## a free-standing (001) film of 6 cation layers cut from polar orthorhombic (Pca21) ZrO2, polar axis c, in-plane lattice relaxed, with areas as cut, bare, faces named by its polarization as cut
r2SCAN+rVV10 results
remark: not checked against measurements; the film left that phase as it relaxed, and what it became depends on the search
effective coordination number in cation layer 1 (counted from the polarization's positive face): 5.0
effective coordination number in cation layer 2 (counted from the polarization's positive face): 6.2
effective coordination number in cation layer 3 (counted from the polarization's positive face): 6.5
effective coordination number in cation layer 4 (counted from the polarization's positive face): 6.5
effective coordination number in cation layer 5 (counted from the polarization's positive face): 6.2
effective coordination number in cation layer 6 (counted from the polarization's positive face): 5.0

## isolated slab with 10 metal-atom layers built from bulk P42/nmc HfO2 in the (100) orientation, indexing cell: 3.6 × 3.6 × 5.2 Å, adsorbates: none
r2SCAN+rVV10 results
remark: not checked against measurements; it may have no barrier to the lower form; only metastable
effective coordination number in cation layer 1 (counted from the surface, mean of both faces): 5.7
effective coordination number in cation layer 2 (counted from the surface, mean of both faces): 6.3
effective coordination number in cation layer 3 (counted from the surface, mean of both faces): 7.1
effective coordination number in cation layer 4 (counted from the surface, mean of both faces): 6.7
effective coordination number in cation layer 5 (counted from the surface, mean of both faces): 6.9

## free-standing (101) slab of polar orthorhombic (Pca21) Hf0.5Zr0.5O2 with 8 cation layers, polar c axis, alternating Hf/Zr planes, 2 × (O → 2 F) per 37 Å² surface cell on each side
r2SCAN+rVV10 results
remark: not checked against measurements; it may have no barrier to the lower form; only metastable
effective coordination number in cation layer 1 (counted from the polarization's positive face): 5.9
effective coordination number in cation layer 2 (counted from the polarization's positive face): 7.1
effective coordination number in cation layer 3 (counted from the polarization's positive face): 6.7
effective coordination number in cation layer 4 (counted from the polarization's positive face): 6.4
effective coordination number in cation layer 5 (counted from the polarization's positive face): 6.4
effective coordination number in cation layer 6 (counted from the polarization's positive face): 6.2